When the Al7Au3Ca (11-20) surface (space group R-3c) is calculated with DFT-r2SCAN, the surface energy is 1.2 J/m². When Ca3Fe2O12Si3 (space group Ia-3d) is calculated with r2SCAN+U+rVV10, with faces that a learned potential relaxed and DFT didn't, the E_f (5 nm NP, from slabs relaxed by MLIP, not DFT) is -2.816 eV/atom. When the B2Mn4RuSi (102) surface (space group I4/mcm) is calculated with DFT-r2SCAN, the surface energy is 2.1 J/m². When Hf (space group Amm2) is calculated with DFT-r2SCAN, the density is 13.08 g/cm³, the energy above the convex hull of competing phases is 99 meV per atom, the cohesive energy Ec is 6.26 eV/atom and the density of states at the Fermi level is 0.73 per eV per atom. When Hf (P63/mmc) is measured, the density is 13.36 g/cm³ (298 K, theoretical (fully dense)) and the cohesive energy is 619.2 kJ/mol (atomisation enthalpy). We ran r2SCAN+U on MgMnO4Si olivine and found that its G is 63 GPa and its Young modulus is 162 GPa. We ran DFT-r2SCAN on the BCaCdF8Li (100) surface (space group I-4m2) and found that its ionization energy is 8.3 eV. We ran DFT-HSE06 on Ba6O25Sr4V6 (space group P3) and found that its calculated E_gap is 3.7 eV. We ran RPBE on the beta1-NiZn (101) surface and found that its adsorption energy of CH3 calculated with the RPBE functional is 1.13 eV.